Crystal; Symmetry; System; Theory; Result
La3MgBi5; P63/mcm; -; r²SCAN; "particle elongation (Gibbs–Wulff construction) 1.19; equilibrium crystal shape (ECS) flatness 1; area fraction of the dominant facet family in the Wulff shape 55 %; weighted surface energy of the Wulff shape 0.51 J/m²; E_f of a 5 nm nanoparticle -0.747 eV atom⁻¹; sphericity (Wulff construction) 0.93"
orthorhombic ScAlN2; Pmc2_1; -; HSE; smallest vertical energy difference, up to 5 eV, between the electron band and the next band near the conduction band edge in HSE06 0.30 eV
MgZn2Te3; Cc; interstitial P; r2SCAN+rVV10; "binding energy E_b of one inserted P atom -2.47 eV; lattice volume expansion due to a single phosphorus interstitial 26.8 Å3; net cell magnetic moment change ΔM for one added P atom 1 μ_B"
tetragonal Pb4Zr3TiO12; I4mm; Va_Ti; r2SCAN, against HSE06's band edges; "donor level below the CBM 2.62 eV; acceptor level above the VBM 0.87 eV; distance of the deepest charge transition level from the closer band edge 0.87 eV"